Task: estimate the PET-MAD-S 1.6+D3(BJ) (machine-learned potential) result for monoclinic MgCdZn2Se4 in Pm (under biaxial strain of +1.6% in the (001) plane).
Answer: strain-induced change in total energy 3.521 meV per atom and mean in-plane normal stress in the tension-positive convention 1.441 GPa